Calculated properties

1. Mg3ZnIn2 (P-62m), neutral B interstitial, 36-atom cell: r2SCAN largest shift of a host atom 0.256 Å
2. ordered W0.25Mo0.75S2 (Pmm2, No. 25), neutral interstitial W, 24 atoms per supercell: PBE+D3(BJ) largest shift of a host atom 0.960 Å
3. ordered Ge0.0625Si0.9375 (P3m1, No. 156), neutral interstitial Si, 48 atoms per supercell: PBEsol largest shift of a host atom 0.165 Å
4. α-AlF3 (R-3c), neutral H interstitial, 32-atom cell: r2SCAN largest shift of a host atom 0.097 Å
5. AlB2-type TiB2 (P6/mmm), neutral O interstitial, 24-atom cell: r2SCAN largest shift of a host atom 0.214 Å
6. ordered W0.5Mo0.5Se1.75Te0.25 (P3m1, No. 156), neutral interstitial H, 36 atoms per supercell: PBE+D3(BJ) largest shift of a host atom 0.063 Å
7. ordered ZrVGe0.5Si0.5 (P4mm, No. 99), neutral interstitial vanadium, 24 atoms per supercell: PBEsol largest shift of a host atom 0.927 Å
8. GaScCu2O4 (P-3m1, No. 164), neutral interstitial Ga, 32 atoms per supercell: PBE largest shift of a host atom 1.694 Å
9. niobium iron antimonide (F-43m, No. 216), neutral interstitial Fe, 24 atoms per supercell: PBE largest shift of a host atom 0.049 Å
10. CuAl7 (P2/m), neutral C interstitial, 32-atom cell: PBEsol largest shift of a host atom 0.120 Å
11. AgNa5O2Te (P4/mmm, No. 123), neutral vacant O site, 36 atoms per supercell: PBE largest shift of a host atom 0.164 Å
12. SnSi5Ge5C (Pm), neutral Ge interstitial, 24-atom cell: PBEsol largest shift of a host atom 0.788 Å
13. VHfO4 (Cmmm, No. 65), neutral interstitial N, 24 atoms per supercell: PBEsol largest shift of a host atom 0.701 Å
14. ordered Cd0.5Zn0.5S (P6_3mc, No. 186), neutral interstitial S, 32 atoms per supercell: PBE largest shift of a host atom 1.125 Å
15. niobium carbide (I4/mmm, No. 139), neutral interstitial N, biaxially strained by +1.6% in the (001) plane, cell of 32 atoms: PBEsol largest shift of a host atom 0.236 Å
16. gallium nitride (R-3m, No. 166), neutral interstitial N, 28 atoms per supercell: PBEsol largest shift of a host atom 0.296 Å